DFT results

Mn at the Σ5 (310)[001] symmetric tilt grain boundary of Rh (fcc), number of solute atoms per unit GB area = 1.09 nm⁻² by r2SCAN (remark: this method missed its lab check; the functionals disagree on the sign) -> ΔE_seg of the lowest-energy segregation site vs. the most stable bulk Rh site (negative = favourable) -0.15 eV